DFT results

Q: What does DD-RSH-CAM give for an Au atom occupying an In lattice site in zinc-blende indium(III) arsenide (#216) (remark: spin-orbit coupling matters here, and is left out; may be too deep; less sure for a partly filled d or f shell; this method missed its lab check)?
A: The (0/1-) defect level above the top of the valence band is 0.33 eV and the (0/1-) defect level below the bottom of the conduction band is 0.21 eV.